At the DFT (r2SCAN) level, Zr30In5CBi18 [R-3m] shows an E$_f$ of -0.47 eV per atom.
At the DFT (r2SCAN) level, the lanthanum bismuth oxide LaBiO$_3$ [R$\bar{3}$m] shows an E$_f$ of -2.49 eV per atom.